Calculated properties

crystal; system; theory; remark; ⁷¹Ga quadrupole coupling constant (C_Q) [MHz]
amorphous Ga-Zn oxide (Ga:Zn = 5:1); "Ga atom (bonded to 4 O; 2.72 Å from the defect) at interstitial H (charge -1; as H on metal; nearest metals Ga at 1.5 Å, Ga at 2.7 Å, Ga at 2.8 Å, Ga at 3.2 Å and Zn at 3.4 Å)"; HSE06 on r²SCAN geometries; "such values missed their lab check; a learned potential made the glass; usually not the lowest form at this charge"; -24.5
amorphous indium-gallium oxide (1:5 In:Ga); "Ga atom (bonded to 5 O; 3.85 Å from the defect) at interstitial H (charge -1; as a hydroxyl; nearest metals Ga at 2.6 Å, In at 2.7 Å, Ga at 2.8 Å, Ga at 3.1 Å and Ga at 3.2 Å)"; LAK on r²SCAN geometries; "such values missed their lab check; a learned potential made the glass; metals trap two of the electrons, and in HSE06 such forms are almost never as stable as charge +1; includes a lasting rearrangement of the glass"; 13.9
amorphous Ga2O3; "Ga atom (bonded to 4 O; 3.00 Å from the defect) at an O vacancy holding one H (charge -1; as H on metal; the missing O was bonded to 3 Ga; nearest metals Ga at 1.9 Å, Ga at 1.9 Å, Ga at 2.0 Å, Ga at 2.6 Å and Ga at 3.2 Å)"; LAK on r²SCAN geometries; "such values missed their lab check; a learned potential made the glass; metals trap two of the electrons"; 18.6
amorphous In-Ga-Zn oxide (In:Ga:Zn = 1:4:1); "Ga atom (bonded to 4 O; 2.86 Å from the defect) at interstitial H (charge -1; as H on metal; nearest metals Ga at 1.7 Å, Ga at 1.8 Å, Ga at 2.7 Å, Ga at 2.9 Å and Zn at 3.2 Å)"; HSE06 on r²SCAN geometries; "such values missed their lab check; a learned potential made the glass; usually not the lowest form at this charge; the sign means little, as η is near 1"; -13.5
amorphous In-Ga oxide (In:Ga = 1:2); Ga atom (bonded to 4 O at 1.78 to 1.93 Å), defect-free, quenched sample 4; LAK on r²SCAN geometries; "such values missed their lab check; a learned potential made the glass"; 20.5
non-crystalline In–Ga–Zn oxide with [In]:[Ga]:[Zn] = 2:3:1; Ga atom (bonded to 4 O at 1.86 to 1.90 Å), defect-free, melt-quenched sample 3; LAK on r²SCAN geometries; "such values missed their lab check; a learned potential made the glass"; -11.7
amorphous Ga-Zn oxide (Ga:Zn = 1:1); Ga atom (bonded to 4 O at 1.86 to 1.90 Å), defect-free, quenched sample 8; r²SCAN with semicore states; "such values missed their lab check; a learned potential made the glass"; 14.9
amorphous gallium-zinc oxide (2:1 Ga:Zn); Ga atom (bonded to 4 O at 1.81 to 1.87 Å), defect-free, melt-quenched sample 8; r²SCAN with semicore states; "such values missed their lab check; a learned potential made the glass; the sign means little, as η is near 1"; 12.6